DFT results

| Compound | Symmetry | Method | Result |
|---|---|---|---|
| ReCu3Cl2F6 | #12 | r2SCAN+rVV10 | minimum rhenium–fluorine bond distance d_min 1.92 Å; minimum copper–fluorine bond distance d_min 2.02 Å; minimum copper–chlorine bond distance d_min 2.15 Å |
| Ca2TeO5 | #14 | r2SCAN meta-GGA | minimum tellurium–oxygen bond distance d_min 1.88 Å; minimum calcium–oxygen bond distance d_min 2.28 Å |
| NpPbCs2S4 | #10 | r2SCAN+rVV10 | minimum neptunium–sulfur bond distance d_min 2.67 Å; minimum lead–sulfur bond distance d_min 2.96 Å; minimum cesium–sulfur bond distance d_min 3.39 Å |
| Os4PrB4 | #86 | r2SCAN meta-GGA | nearest-neighbour spacing d(B–B) 1.78 Å; minimum osmium–boron bond distance d_min 2.13 Å; minimum praseodymium–boron bond distance d_min 2.93 Å |